amorphous InGaZnO<sub>4</sub> generated with a cooling rate of 3 K/ps, O atom (bonded to 3 In and 1 Zn; 2.87 Å from the defect) at interstitial H (charge +1; as a hydroxyl; nearest metals Zn at 2.4 Å, Zn at 2.4 Å, In at 2.5 Å, Ga at 2.6 Å and Ga at 2.9 Å) | LAK on r2SCAN geometries (remark: such values missed their lab check; a learned potential made the glass; includes a lasting rearrangement of the glass) | quadrupole coupling C_Q of ¹⁷O: 0.77 MHz